Formula	Symmetry	Theory	Result
C14H18Cl2N2O2	P-1	r²SCAN+rVV10	H–N nearest-neighbor distance 1.04 Å; C–H nearest-neighbor distance 1.08 Å; C–O nearest-neighbor distance 1.35 Å; shortest C–C distance 1.38 Å; H–Cl nearest-neighbor distance 2.08 Å
MnAu14Al	P4/mmm	r2SCAN	Au–Al nearest-neighbor distance 2.85 Å; shortest Au–Au distance 2.85 Å; Mn–Au nearest-neighbor distance 2.86 Å
Cs2K2CdAs2	R-3m, No. 166	r²SCAN+rVV10	Cd–As nearest-neighbor distance 2.47 Å; K–As nearest-neighbor distance 3.52 Å; Cs–As nearest-neighbor distance 3.65 Å
NbNiB3	Cmcm	r2SCAN	shortest B–B distance 1.77 Å; Ni–B nearest-neighbor distance 2.05 Å; Nb–B nearest-neighbor distance 2.40 Å
Sc2Se5O13	P-1, No. 2	r²SCAN+rVV10	Se–O nearest-neighbor distance 1.66 Å; Sc–O nearest-neighbor distance 2.05 Å
C7H15ClN2O	P2_1, No. 4	r²SCAN+rVV10	H–O nearest-neighbor distance 0.99 Å; C–H nearest-neighbor distance 1.09 Å; C–N nearest-neighbor distance 1.16 Å; H–Cl nearest-neighbor distance 2.06 Å
Sr2ZnIn3	Cm, No. 8	r2SCAN	Zn–In nearest-neighbor distance 2.81 Å; shortest In–In distance 2.95 Å; Sr–In nearest-neighbor distance 3.37 Å
Ca3Pd6Al2	Im-3m, No. 229	r2SCAN	Pd–Al nearest-neighbor distance 2.56 Å; Ca–Pd nearest-neighbor distance 3.04 Å
Sc2Cr4Al3C3	C2/c	r2SCAN	Cr–C nearest-neighbor distance 1.97 Å; Sc–C nearest-neighbor distance 2.28 Å; shortest Al–Al distance 2.62 Å
KTiS2	R3m, No. 160	r2SCAN	Ti–S nearest-neighbor distance 2.51 Å; K–S nearest-neighbor distance 3.08 Å
Pd12Cu5Au	C2/m	r2SCAN	shortest Pd–Pd distance 2.61 Å; Pd–Cu nearest-neighbor distance 2.67 Å; Pd–Au nearest-neighbor distance 2.73 Å
Dy2Te4O11	C2/c, No. 15	r2SCAN	Te–O nearest-neighbor distance 1.84 Å; Dy–O nearest-neighbor distance 2.25 Å